Computed values

When an O vacancy with added NH near the interface of amorphous HfO2 on amorphous In2O3 (2.0 Å into the amorphous HfO2 from interface 1) is calculated with r2SCAN meta-GGA (remark: one site in one model; a lower structure may be missing; not checked against measurements), the E$_{b}$(NH) (free-radical reference, E$_{F}$ = E$_{CBM}$ of a-In$_{2}$O$_{3}$, positive if bound) is 2.63 eV.
When the oxygen vacancy complexed with NH in the vicinity of the SiO$_{2}$/InGaZnO$_{4}$ interface (both amorphous, model 2) (6.6 Å into the amorphous InGaZnO4 from interface 1) is calculated with HSE06 hybrid DFT (remark: one site in one model; the passivant doesn't stay bonded at the defect; not checked against measurements), the energy released on binding a free NH radical (positive if bound), charge +1 throughout is 4.54 eV, the energy released on binding a free NH radical (positive if bound), charge 0 throughout is 5.71 eV and the E$_{b}$(NH) (free-radical reference, E$_{F}$ = E$_{CBM}$ of a-InGaZnO$_{4}$, positive if bound) is 5.71 eV.
We ran HISS on an O vacancy with added NH near the a-Al$_{2}$O$_{3}$/a-InGaZnO$_{4}$ interface (0.7 Å into the amorphous InGaZnO4 from interface 2) (remark: one site in one model; a lower structure may be missing; not checked against measurements) and found that its E$_{b}$(NH) (free-radical reference, E$_{F}$ = E$_{CBM}$ of a-InGaZnO$_{4}$, positive if bound) is 5.62 eV.
We ran HSE06 hybrid DFT on an O vacancy with added NH near the a-HfO$_{2}$/a-InGa$_{3}$Zn$_{2}$O$_{8}$ interface (0.2 Å into the amorphous HfO2 from interface 1) (remark: one site in one model; includes a wider rearrangement of the stack; a lower structure may be missing; not checked against measurements) and found that its E$_{b}$(NH) (free-radical reference, E$_{F}$ = E$_{CBM}$ of a-InGa$_{3}$Zn$_{2}$O$_{8}$, positive if bound) is 2.66 eV.